{"compound": "BaCaTi2O6", "space_group": "I-42m", "system": "+1.2% biaxial strain in the (100) plane", "method": "DFT-PBEsol", "energy relative to the unstrained structure [meV/atom]": 3.896, "mean biaxial stress (tension positive) [GPa]": 4.305}
{"compound": "tetragonal Ba2HfTaO6", "space_group": "#123", "system": "-1.2% uniaxial strain along [001]", "method": "DFT-PBE", "energy relative to the unstrained structure [meV/atom]": 2.065, "applied uniaxial stress (σ > 0 for tension) [GPa]": -3.794}
{"compound": "rhombohedral SnSi3", "space_group": "#160", "system": "+1.5% biaxial strain in the (0001) plane", "method": "DFT (LDA)", "energy relative to the unstrained structure [meV/atom]": 5.280, "mean biaxial stress (tension positive) [GPa]": 2.417}
{"compound": "cubic NaBaZrBiO6", "space_group": "#216", "system": "-0.5% biaxial strain in the (001) plane", "method": "DFT-PBEsol", "energy relative to the unstrained structure [meV/atom]": 0.902, "mean biaxial stress (tension positive) [GPa]": -1.735}
{"compound": "cubic ZrI4 (zirconium(IV) iodide)", "space_group": "#215", "system": "+2% biaxial strain in the (001) plane, other dimensions held", "method": "CHGNet 0.3.0+D3(BJ) (machine-learned potential)", "energy relative to the unstrained structure [meV/atom]": 2.416, "mean biaxial stress (tension positive) [GPa]": 0.407}
{"compound": "wurtzite AlN", "space_group": "P63mc", "system": "-4.5% biaxial strain in the (11-20) plane", "method": "PBE+D3(BJ)", "energy relative to the unstrained structure [meV/atom]": 48.05, "mean biaxial stress (tension positive) [GPa]": -15.67}
{"compound": "tetragonal PbSn4S5", "space_group": "#139", "system": "+1.6% biaxial strain in the (001) plane", "method": "WC", "energy relative to the unstrained structure [meV/atom]": 6.262, "mean biaxial stress (tension positive) [GPa]": 2.430}
{"compound": "In3GaTeSe3", "space_group": "Pm", "system": "-0.75% biaxial strain in the (001) plane", "method": "PET-MAD-S 1.6+D3(BJ) (machine-learned potential)", "energy relative to the unstrained structure [meV/atom]": 0.850, "mean biaxial stress (tension positive) [GPa]": -0.627}
{"compound": "Pb2SSe", "system": "atomically thin sheet, +1% biaxial strain in its plane", "method": "PET-MAD-S 1.6 (machine-learned potential)", "energy relative to the unstrained structure [meV/atom]": 1.890, "mean in-plane 2D stress (positive = tensile) [N/m]": 0.636}
{"compound": "rhombohedral GaAlO3", "space_group": "#155", "system": "+1.5% shear strain between [11-20] and [1-100]", "method": "PET-OMat-S (machine-learned potential)", "energy relative to the unstrained structure [meV/atom]": 0.819, "shear stress [GPa]": 1.842}
{"compound": "trigonal NbVN2", "space_group": "#156", "system": "+1% biaxial strain in the (0001) plane", "method": "PET-OMAD-S (machine-learned potential)", "energy relative to the unstrained structure [meV/atom]": 3.598, "mean biaxial stress (tension positive) [GPa]": 5.886}
{"compound": "rhombohedral Ga3Al2Sb5", "space_group": "#160", "system": "+1.5% biaxial strain in the (0001) plane", "method": "PET-MAD-S 1.6 (machine-learned potential)", "energy relative to the unstrained structure [meV/atom]": 4.239, "mean biaxial stress (tension positive) [GPa]": 1.549}
{"compound": "trigonal TiSn3S5Se3", "space_group": "#156", "system": "+2.4% uniaxial strain along [1-100], other dimensions held", "method": "PBE+D3(BJ)", "remark": "doubtful: the cells may differ in a second way, such as a distortion that only some of them made, so their differences needn't come from the stated change", "energy relative to the unstrained structure [meV/atom]": 4.239}
{"compound": "CuAu-ordered Ga2SbAs", "space_group": "#115", "system": "+2.25% biaxial strain in the (100) plane", "method": "DFT-PBEsol", "energy relative to the unstrained structure [meV/atom]": 9.800, "mean biaxial stress (tension positive) [GPa]": 2.682}
{"compound": "Cd3Br4Cl2", "space_group": "P-1", "system": "-3.6% biaxial strain in the (100) plane", "method": "DFT (LDA)", "energy relative to the unstrained structure [meV/atom]": 15.03, "mean biaxial stress (tension positive) [GPa]": -2.639}
{"compound": "2H graphite (carbon)", "system": "+3% biaxial strain in the (0001) plane", "method": "rVV10", "energy relative to the unstrained structure [meV/atom]": 56.44, "mean biaxial stress (tension positive) [GPa]": 31.45}
{"compound": "trigonal K2PtC2", "space_group": "#164", "system": "+2% uniaxial strain along [11-20]", "method": "PET-OMat-S (machine-learned potential)", "energy relative to the unstrained structure [meV/atom]": 0.912, "applied uniaxial stress (σ > 0 for tension) [GPa]": 0.587}
{"compound": "Sn2SeS3", "system": "atomically thin sheet, +1.5% biaxial strain in its plane", "method": "DFT-PBE", "energy relative to the unstrained structure [meV/atom]": 4.533, "mean in-plane 2D stress (positive = tensile) [N/m]": 1.152}
{"compound": "W3MoS8", "space_group": "Pmm2", "system": "-3.6% biaxial strain in the (010) plane", "method": "GFN1-xTB (tight binding)", "energy relative to the unstrained structure [meV/atom]": 33.59, "mean biaxial stress (tension positive) [GPa]": -9.296}
{"compound": "L10 iron platinum", "space_group": "#123", "system": "+0.5% biaxial strain in the (001) plane", "method": "SevenNet-0 (machine-learned potential)", "energy relative to the unstrained structure [meV/atom]": 0.503, "mean biaxial stress (tension positive) [GPa]": 1.125}
{"compound": "tetragonal lead(II) titanate", "system": "+0.8% uniaxial strain along [110]", "method": "PET-OMat-S (machine-learned potential)", "remark": "doubtful: it relaxed to a cell whose proportions differ from the given one's by over 8%", "energy relative to the unstrained structure [meV/atom]": 0.424, "applied uniaxial stress (σ > 0 for tension) [GPa]": 1.267}
{"compound": "Ag3Cu3Sn2", "space_group": "Pm", "system": "+1.5% biaxial strain in the (001) plane", "method": "PET-OMAD-S (machine-learned potential)", "energy relative to the unstrained structure [meV/atom]": 3.048, "mean biaxial stress (tension positive) [GPa]": 1.951}
{"compound": "rhombohedral MgSc4CdAl2", "space_group": "#166", "system": "-1% biaxial strain in the (10-10) plane", "method": "PET-OMat-S (machine-learned potential)", "energy relative to the unstrained structure [meV/atom]": 1.780, "mean biaxial stress (tension positive) [GPa]": -1.386}
{"compound": "monoclinic MnFe2Ni3", "space_group": "#10", "system": "-1.5% biaxial strain in the (001) plane", "method": "SevenNet-l3i5 (machine-learned potential)", "energy relative to the unstrained structure [meV/atom]": 6.807, "mean biaxial stress (tension positive) [GPa]": -6.659}